First-principles data

orthorhombic AgInTeSe (I2₁2₁2₁, no. 24) was studied in DFT-r2SCAN, where its bulk modulus equals 45 GPa.